{"compound": "Na4Br3Cl", "space_group": "Pm-3m", "system": "tellurium-for-bromine substitution, 16.7% Te-doped", "method": "PBE0", "calculated widest gap near the Fermi level [eV]": 2.495, "calculated gap between filled and empty levels [eV]": 1.294, "net spin moment of the cell [μB]": 1, "largest spin moment on one atom [μB]": 0.462}